Formula & Symmetry & System & Functional & Remark & Vacuum work function [eV] \\
\hline
Li3PrSb2 & P-3m1 & (10-10) surface, 7.9 Å film & PBEsol & - & 3.6 \\
InVCGe & R3m & sheet, 2 layers & rev-vdW-DF2 & doubtful & 4.1 \\